DFT results

- clean (111) surface of copper, reaction [C6H6N]* + Ru(EtCp)2 → EtCp* + [C6H6N]Ru(EtCp) (Ru(EtCp)2 = bis(ethylcyclopentadienyl)ruthenium) at a full inhibitor layer of aniline (bound by aniline → C6H6N* + ½ H2; 5.4 per nm²), less one molecule per cell,, 1.48 nm² slab cell, gas phase at 10 Pa: transition-state theory on r2SCAN+rVV10 (remark: not checked against measurements; a higher saddle may lie on the way; a surface atom is drawn up, over an unknown barrier; an inhibitor lifts off the surface, over an unknown barrier; from a constrained structure, not a true saddle; the products lie above the transition state; with estimated vibrations) log10(r_net / s⁻¹) per site at 150 °C, competing reactions neglected -44.1, log10(r_net / s⁻¹) per site at 250 °C, competing reactions neglected -35.1, log10(r_net / s⁻¹) per site at 350 °C, competing reactions neglected -29.0